First-principles data

Q: What does r2SCAN+rVV10 give for Ag2PbRuBr8 [P2/m, no. 10]?
A: The states at the Fermi level is 0.30 per eV per atom.